According to LAK on r2SCAN geometries, an O atom (bonded to 3 In and 1 Ga; 2.80 Å from the defect) at an O vacancy (charge +2; the missing O was bonded to 2 In and 1 Ga; nearest metals In at 2.0 Å, In at 2.1 Å, Ga at 2.4 Å, In at 2.9 Å and Ga at 3.4 Å) in amorphous In-Ga-O with In:Ga = 2:1 (remark: such values missed their lab check; a learned potential made the glass; includes a lasting rearrangement of the glass) has an oxygen-17 quadrupolar coupling C_Q of -2.84 MHz.
At the optB88-vdW on rev-vdW-DF2 geometries level, an ordered monolayer of the phosphonic acid C12H27O3P (R-PO(OH)2 → RPO3H* + ½ H2, R = dodecyl) on bare Ru(0001) (remark: not checked against measurements; a small difference, which magnifies errors) shows a reaction energy per additional molecule as coverage goes from 3.17 to 3.97 nm⁻² (negative if favourable) of -4.0 eV and a reaction energy per additional molecule as coverage goes from 3.97 to 4.54 nm⁻² (negative if favourable) of -3.8 eV.
According to DFT-r2SCAN, a Ga atom (neighbours O at 1.87, 1.87 and 1.87 Å; H at 1.52 Å; nearest metal Ga at 2.94 Å; 1.52 Å from the defect) at an O vacancy holding one H (charge -1; as H on metal; the missing O was bonded to 3 Ga; nearest metals Ga at 1.6 Å, Ga at 1.9 Å, Ga at 2.1 Å, Ga at 3.2 Å and Ga at 3.4 Å) in Ga2O3 in the amorphous phase (remark: not checked against measurements; a learned potential made the glass; metals trap two of the electrons; without the cell's charged background, about 0.2 eV higher per unit of positive charge; with the core hole its sign may differ) has a Ga 1s binding energy shift in the initial-state approximation, relative to the Ga mean in the pristine film of -0.14 eV and an initial-state Ga 1s core-level binding energy shift relative to the same atom in the defect-free structure of -0.35 eV.
At the RPBE level, diffusion of the interstitial C along the (011) twin boundary in MnP-type NiSi (remark: not checked against measurements) shows an energy of the defect at the boundary minus that of the same defect in bulk NiSi of -0.59 eV.
At the TASK on r2SCAN geometries level, GaN in the P63mc structure containing 6.1×10²⁰ yttrium impurities per cubic centimeter on 1.39% of the gallium lattice positions (periodic array of neutral dopants, at the undoped r2SCAN lattice, no spin-orbit coupling) (remark: not checked against measurements) shows a center of gravity of the yttrium d level in the conduction band referenced to the valence band maximum of 6.00 eV, a bottom of the Y d level in the conduction band, measured from the valence band maximum of 5.85 eV, an upper edge of the Y d level in the conduction band relative to the VBM of 6.10 eV, a proportion of states occupied in the conduction-band Y d level of 0.0 % and an Y site-projected character of the CB-resonant Y d state of 33 %.
According to PBEsol ΔSCF on r2SCAN+rVV10 geometries, a C atom (in C4H10AlO3; bonded to 2 H, C and Al; one of 2 alike) of the adsorbed product of the step O-AlEt2* + O3 → O-AlEt(CH2CH2-OOOH)* (earlier: AlEt3 monomer binds at O-H and loses Et as C2H6) on OH-terminated α-cristobalite SiO2(101) bearing 4.9 single Si–OH groups per square nanometer (coverage 0.61 per nm²) (remark: its lab check passed, but had no case like this; the product may have lower forms) has a C 1s BE (vs. E_vac of the adsorbate-free surface, one-point calibration to experiment) of 289.26 eV.
At the DFT-r2SCAN level, an As_Ge-Si_Ge pair in argutite (GeO2) (charge +1) shows a 2-atom average of the O net atomic charge (Bader) at 2.8 Å from the defect center of -1.40 e, an O Bader charge (one atom, 2.9 Å from the defect center) of -1.23 e, an O Bader charge (one atom, 3.4 Å from the defect center) of -1.40 e, an O Bader charge (one atom, 3.5 Å from the defect center) of -1.23 e and a 2-atom average of the Ge net atomic charge (Bader) at 3.9 Å from the defect center of 2.58 e.
At the DFT-r2SCAN level, monoclinic (P21/c) Hf0.5Zr0.5O2 with Y on 6.25% of the cation sites and H on 3.12% of the anion sites (stress-free, one quasi-random Hf15Zr15Y2O62H2 cell) (remark: not checked against measurements) shows a ΔE relative to the polar Pca2_1 phase of -47.5 meV per formula unit.